Crystal  Space group  Case  Method  Remark  Result
In-Ga-O in the amorphous phase (In:Ga at. ratio 1:5)  -  Ga atom (bonded to 4 O; 3.95 Å from the defect) at an O vacancy (charge 0; the missing O was bonded to 1 In and 2 Ga; nearest metals Ga at 1.3 Å, Ga at 1.4 Å, In at 2.6 Å, Ga at 3.3 Å and In at 3.7 Å)  HSE06 on r²SCAN geometries  such values missed their lab check; a learned potential made the glass  gallium-71 quadrupolar coupling C_Q 25.6 MHz
amorphous InGaZnO_x (In/Ga/Zn molar ratio 4/1/1)  -  O atom (bonded to 4 In at 2.15 to 2.28 Å), defect-free, quenched sample 6  r2SCAN meta-GGA  such values missed their lab check; a learned potential made the glass  ¹⁷O quadrupole coupling constant (C_Q) -4.37 MHz; quadrupole asymmetry parameter η 0.82
rutile TiO2, clean (110) surface  -  ordered monolayer of the sulfonic acid C8H18O3S (R-SO3H → RSO3* + H*, R = octyl, H* on a surface anion), 3.49 molecules per nm², 2 per cell  optB88-vdW on rev-vdW-DF2 geometries  not checked against measurements; sensitive to the slab's thickness  per-molecule reaction energy ΔEr (from the uncoated surface and gaseous reactant, ΔEr < 0 favorable) -2.91 eV
surface reaction PF2O_ads → PF2_ads + O_ads on single-crystal Rh(100)  -  -  r²SCAN+rVV10//rev-vdW-DF2  not checked against measurements  reaction energy with each species adsorbed separately 0.38 eV
Ir(100) slab with an Al(CH3) adsorbate layer  -  1.19 nm² cell  optB88-vdW//rev-vdW-DF2  not checked against measurements; a forced packing, past saturation  mean formation energy per adsorbate at 10.9 per nm², against Al(s), CH4(g) and H2(g) -1.57 eV; mean formation energy per adsorbate at 11.8 per nm², against Al(s), CH4(g) and H2(g) -1.22 eV; mean formation energy per adsorbate at 13.4 per nm², against Al(s), CH4(g) and H2(g) -0.49 eV
fully dehydroxylated α-quartz SiO2(0001) (siloxane-terminated)  -  band of the antisymmetric C-H stretch of CH3 bonded to N (the lower in wavenumber of 2 such; 2 modes per cell) at the reacting site after the step SiMe3(NMe2) → SiMe3* + NMe2*, 1.4 nm² cell  GGA-PBEsol  not checked against measurements; the product may have lower forms  infrared intensity I⊥ (per cell, field perpendicular to the surface plane) 13 km/mol
corundum (Al2O3)  -  nearest-neighbor N_{O}–Ga_{Al} pair, in its lowest form at each charge  HSE06 hybrid DFT  the spin is unsure; not checked against measurements  ΔE^f (q = +1, EF = Ev, hydrostatic, ΔV/V0 = -1.5%) 155 meV; ΔE^f (q = +1, EF = Ev, hydrostatic, ΔV/V0 = +1.5%) -154 meV; strain-induced shift in formation energy under -2% in-plane biaxial strain on (001), q = +1, EF = E_VBM 524 meV; strain-induced shift in formation energy under +2% in-plane biaxial strain on (001), q = +1, EF = E_VBM -316 meV; strain-induced shift in formation energy for the lowest-energy defect orientation, uniaxial stress along [100], -1% strain, q = +1, EF = E_VBM 63 meV; strain-induced shift in formation energy for the lowest-energy defect orientation, uniaxial stress along [100], +1% strain, q = +1, EF = E_VBM -81 meV
Ru(0001) surface with a monolayer of hydrogen adsorbed at fcc hollow sites  -  In atom (in a molecule with no bond to the surface; bonded to 3 C) of intact adsorbed InMe3, coverage 0.99 per nm²  RPBE ΔSCF on r²SCAN+rVV10 geometries  not checked against measurements; a charge-transfer final state, so the main line may lie higher  work-function-corrected In 3d5/2 core-level shift relative to In bonded to 3 C in gaseous InMe3 (adsorbate-free surface Φ added) -2.09 eV
the aqueous cleavage of the Ge-Ge bond of GeH(GeH3)2-GeH3 (a cluster model of germanium) by acid hydrolysis with H3O⁺  -  3 further explicit waters, etchant at 1 mol/L, dissociative path  r²SCAN-D4/SMD//B3LYP-D4  this method missed its lab check; the change with temperature is unreliable; ωB97M-V's barriers for Ge and SiGe are far above those from measured etch rates  log10 of the Eyring rate constant per bond (s⁻¹) at 80 °C and 1 M etchant -15.5; log10 of the Eyring rate constant per bond (s⁻¹) at 160 °C and 1 M etchant -11.9
Ag-doped m-Hf0.5Zr0.5O2 (P21/c), 6.25 cat% Ag, with 4.69% compensating O vacancies  -  stress-free, one quasi-random Hf15Zr15Ag2O61 cell  HSE06 on r²SCAN+rVV10 geometries  not checked against measurements  energy difference from the polar Pca2_1 phase, E − E(Pca2_1) -55.7 meV per formula unit
pristine Mo(110)  -  C atom (bonded to 2 H, O and C; one of 4 alike) of intact adsorbed Hf(OEt)4, coverage 0.65 per nm²  r²SCAN ΔSCF on r²SCAN+rVV10 geometries  not checked against measurements  core-level C 1s binding-energy shift (relative to C bonded to 2 H, O and C in gaseous Hf(OEt)4, after adding the adsorbate-free surface's work function) -1.09 eV; initial-state part of the C 1s shift (relative to C bonded to 2 H, O and C in gaseous Hf(OEt)4, after adding the adsorbate-free surface's work function) 1.23 eV; final-state (screening) part of the C 1s shift (relative to C bonded to 2 H, O and C in gaseous Hf(OEt)4, after adding the adsorbate-free surface's work function) -2.32 eV
monoclinic HfO2  P21/c  Ta on Hf's site next to interstitial N, charge +1, spin 1/2, about C1 symmetry  r²SCAN on HSE06 geometries  this charge is never the stable one  integrated spin density summed over all Hf sites 0.02 electrons; integrated spin density summed over all N sites 0.53 electrons; integrated spin density summed over all O sites 0.48 electrons; integrated spin density summed over all Ta sites -0.02 electrons